Computed values

r²SCAN+rVV10 predicts that TlLuSe2 in R-3m has an electron effective mass of 0.82 m0.
DFT-r2SCAN gives antimony telluride in P-3m1 an electron effective mass of 0.15 m0.
DFT-r2SCAN gives Na2ZnSiSe4 in I-42m an electron effective mass of 0.43 m0.
r²SCAN+rVV10 predicts that hafnium trisulfide in P2_1/m has an electron effective mass of 0.66 m0.
r²SCAN+rVV10 predicts that MgAl2Te4 in R-3m has an electron effective mass of 0.34 m0.
DFT-r2SCAN predicts that monoclinic indium germanate has an electron effective mass of 0.28 m0.
DFT-r2SCAN gives ordered Ga0.75Al0.25S in P2_1/m an electron effective mass of 0.62 m0.
DFT-r2SCAN gives zinc tin phosphide in Pmc2_1 an electron effective mass of 0.19 m0.
r²SCAN+rVV10 predicts that cubic potassium hexachlorohafnate has an electron effective mass of 1.88 m0.
r²SCAN+D4 gives chalcostibite-type copper antimony diselenide an electron effective mass of 0.33 m0.
r²SCAN+rVV10 predicts that RbFeSe2 in Immm has an electron effective mass of 6.12 m0.
DFT-r2SCAN predicts that LiTlSe in Pnma has an electron effective mass of 0.31 m0.
DFT-r2SCAN predicts that LaBi2TaO7 in Imma has an electron effective mass of 0.75 m0.
r²SCAN+rVV10 gives NbSeS3 in P1 an electron effective mass of 0.57 m0.
r²SCAN+D4 predicts that GaGe3Te in R-3m has an electron effective mass of 0.12 m0.
r²SCAN+U+rVV10 predicts that potassium chromite in R-3m has an electron effective mass of 2.41 m0.
DFT-r2SCAN predicts that anti-Ruddlesden-Popper Ba4Sb2O has an electron effective mass of 0.26 m0.
r²SCAN+rVV10 predicts that orthorhombic distrontium silicide has an electron effective mass of 0.28 m0.
r²SCAN+rVV10, without spin-orbit coupling gives SrMgNiH4 in P213 an electron effective mass of 1.28 m0.
r²SCAN+rVV10 predicts that Na2ZrO3 in C2/m has an electron effective mass of 1.21 m0.
DFT-r2SCAN predicts that Sr3SnS4 in R3m has an electron effective mass of 0.47 m0.
r²SCAN+rVV10 gives PbSb2O4 in C2/m an electron effective mass of 0.57 m0.
DFT-r2SCAN predicts that Cu3Ga4AsSe6 in R3 has an electron effective mass of 0.09 m0.
DFT-r2SCAN predicts that FeGaN2 in I-42d has an electron effective mass of 3.29 m0.